Simulation summary

| compound | space group | functional | remark | mixing enthalpy with respect to Fmm2 Cu₂ZnZrSe₄ and Fmm2 Ag₂ZnZrSe₄ [meV atom⁻¹] |
|---|---|---|---|---|
| Zr₂Zn₂AgCu₃Se₈ | #5 | DFT-HSE06 | doubtful: it includes the strain energy of another functional's geometry | 8.863 |